{"formula": "indium zinc oxide (amorphous, 1 In per 1 Zn)", "case": "Zn atom (bonded to 4 O; 3.08 Å from the defect) at interstitial H (charge -1; as H on metal; nearest metals Zn at 1.6 Å, In at 2.0 Å, Zn at 2.4 Å, Zn at 2.7 Å and Zn at 3.1 Å)", "xc": "LAK on r2SCAN geometries", "remark": "such values missed their lab check; a learned potential made the glass; usually not the lowest form at this charge; includes a lasting rearrangement of the glass", "electric quadrupole interaction constant C_Q(⁶⁷Zn) [MHz]": 32.5}